Calculated properties

Q: What does scalar-relativistic r²SCAN give for a single gas-phase pair of neutral C and Sb atoms (lowest electronic state found, relative to the separated-atom limit) (remark: not checked against measurements)?
A: The potential energy of interaction with the atoms 1.8 Å apart is -3.392 eV.

Task: estimate the scalar-relativistic LDA result for a single gas-phase pair of neutral S and Sn atoms (lowest electronic state found, relative to the separated-atom limit) (remark: not checked against measurements).
Answer: potential energy of interaction with the atoms 0.6 Å apart 857.0 eV, potential energy of interaction with the atoms 0.7 Å apart 513.1 eV, potential energy of interaction with the atoms 0.8 Å apart 307.6 eV, potential energy of interaction with the atoms 0.9 Å apart 190.1 eV, potential energy of interaction with the atoms 1 Å apart 121.5 eV and potential energy of interaction with the atoms 1.1 Å apart 79.28 eV

Task: estimate the scalar-relativistic ωB97M-V result for an isolated pair of neutral He and Sc atoms (lowest electronic state found, relative to the separate atoms) (remark: not checked against measurements).
Answer: potential energy of interaction with the atoms 0.25 Å apart 700.4 eV, potential energy of interaction with the atoms 0.3 Å apart 479.8 eV, potential energy of interaction with the atoms 0.35 Å apart 336.2 eV, potential energy of interaction with the atoms 0.4 Å apart 240.7 eV, potential energy of interaction with the atoms 0.45 Å apart 176.1 eV and potential energy of interaction with the atoms 0.5 Å apart 131.9 eV

Task: estimate the scalar-relativistic ωB97M-V result for an isolated pair of neutral Pd and Ba atoms (lowest electronic state found, relative to the separate atoms) (remark: not checked against measurements).
Answer: potential energy of interaction with the atoms 0.35 Å apart 9334.4 eV, potential energy of interaction with the atoms 0.4 Å apart 6489.8 eV, potential energy of interaction with the atoms 0.45 Å apart 4691.4 eV, potential energy of interaction with the atoms 0.5 Å apart 3468.3 eV, potential energy of interaction with the atoms 0.6 Å apart 1948.1 eV and potential energy of interaction with the atoms 0.7 Å apart 1131.1 eV

Q: What does scalar-relativistic Hartree-Fock give for an isolated pair of neutral He and I atoms (lowest electronic state found, relative to the separate atoms) (remark: not checked against measurements)?
A: The potential energy of interaction with the atoms 0.1 Å apart is 7091.3 eV, the potential energy of interaction with the atoms 0.125 Å apart is 4906.7 eV, the potential energy of interaction with the atoms 0.15 Å apart is 3591.1 eV, the potential energy of interaction with the atoms 0.2 Å apart is 2151.1 eV, the potential energy of interaction with the atoms 0.25 Å apart is 1387.3 eV and the potential energy of interaction with the atoms 0.3 Å apart is 928.4 eV.

Task: estimate the scalar-relativistic r²SCAN result for the Bi–Bi pair (neutral atoms, isolated) (lowest electronic state found, relative to the separated-atom limit) (remark: not checked against measurements).
Answer: potential energy of interaction with the atoms 0.45 Å apart 8768.0 eV, potential energy of interaction with the atoms 0.5 Å apart 6187.0 eV, potential energy of interaction with the atoms 0.6 Å apart 3353.7 eV, potential energy of interaction with the atoms 0.7 Å apart 1951.8 eV, potential energy of interaction with the atoms 0.8 Å apart 1183.0 eV and potential energy of interaction with the atoms 0.9 Å apart 739.1 eV

Q: What does scalar-relativistic LDA give for a single gas-phase pair of neutral F and Ca atoms (lowest electronic state found, relative to the separated-atom limit) (remark: not checked against measurements)?
A: The potential energy of interaction with the atoms 0.4 Å apart is 835.9 eV, the potential energy of interaction with the atoms 0.45 Å apart is 626.3 eV, the potential energy of interaction with the atoms 0.5 Å apart is 466.6 eV, the potential energy of interaction with the atoms 0.6 Å apart is 254.4 eV, the potential energy of interaction with the atoms 0.7 Å apart is 140.5 eV and the potential energy of interaction with the atoms 0.8 Å apart is 80.11 eV.

Task: estimate the scalar-relativistic Hartree-Fock result for a single gas-phase pair of neutral Ar and Ca atoms (lowest electronic state found, relative to the separated-atom limit) (remark: not checked against measurements).
Answer: potential energy of interaction with the atoms 3 Å apart 0.453 eV, potential energy of interaction with the atoms 3.25 Å apart 0.317 eV, potential energy of interaction with the atoms 3.5 Å apart 0.219 eV, potential energy of interaction with the atoms 3.75 Å apart 0.148 eV and potential energy of interaction with the atoms 4 Å apart 0.098 eV

Q: What does scalar-relativistic MP2 give for an isolated pair of neutral Kr and Hf atoms (lowest electronic state found, relative to the separate atoms) (remark: not checked against measurements; lacks spin-orbit coupling, which matters here)?
A: The potential energy of interaction with the atoms 3 Å apart is 0.249 eV, the potential energy of interaction with the atoms 3.25 Å apart is 0.138 eV and the potential energy of interaction with the atoms 3.5 Å apart is 0.055 eV.

Q: What does scalar-relativistic CCSD(T) give for an isolated pair of neutral Kr and In atoms (lowest electronic state found, relative to the separate atoms) (remark: not checked against measurements)?
A: The potential energy of interaction with the atoms 0.4 Å apart is 5064.2 eV, the potential energy of interaction with the atoms 0.45 Å apart is 3564.3 eV, the potential energy of interaction with the atoms 0.5 Å apart is 2581.1 eV, the potential energy of interaction with the atoms 0.6 Å apart is 1470.1 eV, the potential energy of interaction with the atoms 0.7 Å apart is 891.4 eV and the potential energy of interaction with the atoms 0.8 Å apart is 546.5 eV.

Q: What does scalar-relativistic Hartree-Fock give for a single gas-phase pair of neutral Ne and I atoms (lowest electronic state found, relative to the separated-atom limit) (remark: not checked against measurements)?
A: The potential energy of interaction with the atoms 0.5 Å apart is 1036.0 eV, the potential energy of interaction with the atoms 0.6 Å apart is 599.7 eV, the potential energy of interaction with the atoms 0.7 Å apart is 372.7 eV, the potential energy of interaction with the atoms 0.8 Å apart is 237.9 eV, the potential energy of interaction with the atoms 0.9 Å apart is 148.7 eV and the potential energy of interaction with the atoms 1 Å apart is 92.85 eV.

Q: What does scalar-relativistic PBE0 give for a single gas-phase pair of neutral He and Mn atoms (lowest electronic state found, relative to the separated-atom limit) (remark: not checked against measurements)?
A: The potential energy of interaction with the atoms 1.2 Å apart is 5.875 eV, the potential energy of interaction with the atoms 1.3 Å apart is 4.053 eV, the potential energy of interaction with the atoms 1.4 Å apart is 2.901 eV, the potential energy of interaction with the atoms 1.5 Å apart is 2.160 eV, the potential energy of interaction with the atoms 1.6 Å apart is 1.666 eV and the potential energy of interaction with the atoms 1.8 Å apart is 1.066 eV.